Simulation summary

SevenNet-0 (machine-learned potential) predicts that a two-dimensional crystal of VSe2 (vanadium(IV) selenide) (strained +2% along both in-plane axes) has a lowest optical phonon frequency at Γ (imaginary shown as negative) of 109.2 cm⁻¹.
MACE-MPA-0 (machine-learned potential) gives Cr2WHfN4 [P3m1] a lowest optical phonon frequency at Γ (imaginary shown as negative) of 42.52 cm⁻¹.
revPBE gives hexagonal-diamond Ge [P63/mmc] (-1% uniaxial strain along [11-20]) a lowest optical phonon frequency at Γ (imaginary shown as negative) of 50.13 cm⁻¹.
MACE-MPA-0 (machine-learned potential) gives SnZr2NbO8 [P-4m2] a lowest optical phonon frequency at Γ (imaginary shown as negative) of -65.59 cm⁻¹.
DFT (PBEsol) gives TaTiW2 [P2/m] a lowest optical phonon frequency at Γ (imaginary shown as negative) of 125.1 cm⁻¹.
DFT (PBEsol) predicts that WMoN2 [P-3m1] has a lowest optical phonon frequency at Γ (imaginary shown as negative) of 145.3 cm⁻¹.
PBE+D3(BJ) predicts that ZnSnO2 [P4mm] has a lowest optical phonon frequency at Γ (imaginary shown as negative) of 144.5 cm⁻¹, a ⟨ε∞⟩ of 6.173 and a directionally averaged long-wavelength refractive index of 2.485.
DFT (PBEsol) gives Föppl-structure dilithium peroxide ((0001)-plane biaxial strain: -0.75%) a lowest optical phonon frequency at Γ (imaginary shown as negative) of 135.1 cm⁻¹, a ⟨ε∞⟩ of 3.217, a directionally averaged long-wavelength refractive index of 1.794 and a linear birefringence (e-ray index minus o-ray index) of 0.341.
PET-OMat-S (machine-learned potential) predicts that ZrVMo2 [P2/m] has a lowest optical phonon frequency at Γ (imaginary shown as negative) of 132.8 cm⁻¹.
PET-MAD-S 1.6 (machine-learned potential) gives Si3Ge7 [Cm] a lowest optical phonon frequency at Γ (imaginary shown as negative) of 74.60 cm⁻¹.
PET-MAD-S 1.6 (machine-learned potential) gives K2BiSbTe4 [C2/m] a lowest optical phonon frequency at Γ (imaginary shown as negative) of 39.28 cm⁻¹.
r2SCAN meta-GGA predicts that In4PAs2Sb [P3m1] has a lowest optical phonon frequency at Γ (imaginary shown as negative) of 31.36 cm⁻¹.